Calculations on the (11-21) surface of YNiIn in P-62m with RPBE (remark: on the YNi side of (11−21), nearest to Ni) yield a DFT-RPBE energy of side-by-side N₂ dissociation products of -0.36 eV.

With RPBE, we obtain for the monoclinic GaLa₂Rh₂ (11-1) surface in No. 15 (remark: on (11−1), nearest to Rh) a DFT-RPBE energy of side-by-side N₂ dissociation products of -0.99 eV.

Calculations on the tetragonal Ge₂Ru₅TiV₂ (001) surface in No. 129 with RPBE (remark: on the VGe side of (001), nearest to V) yield a DFT-RPBE energy of side-by-side N₂ dissociation products of 0.36 eV.

With RPBE, we obtain for the (110) surface of U2NiC2 in I4/mmm (remark: on (110), nearest to C and U) a DFT-RPBE energy of side-by-side N₂ dissociation products of -2.08 eV.